DFT results

Within rev-vdW-DF2, Pb4AtI7 [Cm] (remark: doubtful: it includes the strain energy of another functional's geometry) is found to have an energy of mixing from PbAt2 and PbI2 in the P63mc structure of 0.224 meV/atom.